First-principles data

We ran r2SCAN+rVV10 on a short-circuited Mo(110)/Hf<sub>0.5</sub>Zr<sub>0.5</sub>O<sub>2</sub>(001)/Mo(110) capacitor with a polar Pca2_1 film (8 cation planes thick, ordered alloy, bcc Mo strained to fit the film, abrupt single-domain model, polarization counted from cubic fluorite, with Ti in place of the metal of the electrode's first plane at its top interface, polarized away from the top interface, planes counted from the interface that the polarization points away from) (remark: not checked against measurements) and found that its Bader charge averaged over the cations in cation plane 1 is 2.26 e, its Bader charge averaged over the cations in cation plane 2 is 2.67 e, its Bader charge averaged over the cations in cation plane 3 is 2.67 e, its Bader charge averaged over the cations in cation plane 4 is 2.67 e, its Bader charge averaged over the cations in cation plane 5 is 2.67 e and its Bader charge averaged over the cations in cation plane 6 is 2.67 e.